crystal  space group  theory  minimum optical phonon frequency ω_min at the Γ point (imaginary modes negative) [cm^-1]
Ba3LaS4  P2/c  PET-MAD-S 1.6 (machine-learned potential)  66.86